Crystal; Symmetry; Method; Bulk modulus B [GPa]
LaY3O6; Ia-3; r2SCAN meta-GGA; 143
hexagonal NdNiIn; P-62m; r2SCAN meta-GGA; 84
tetragonal Ca₂Pt₄Zn₃Ga; P-4m2; r2SCAN meta-GGA; 110
tetragonal Ca₂Pd₃AgAl₄; P-4m2; r2SCAN meta-GGA; 89
tetragonal HfZr₄C₄; I4/m; r2SCAN meta-GGA; 191
orthorhombic Ru₅CuGa₆; Immm; r2SCAN meta-GGA; 207
orthorhombic MgSn₂O₅; Cmcm; r2SCAN meta-GGA; 153
monoclinic BaLa₅Sb₆; C2/m; r2SCAN+rVV10; 52
monoclinic NiPd; C2/m; r2SCAN meta-GGA; 189
Sc10Ge3Te3; P-62m; r2SCAN meta-GGA; 82
NbPd9Ag2; P4/mmm; r2SCAN meta-GGA; 171
ScAl2B28; P1; r2SCAN meta-GGA; 194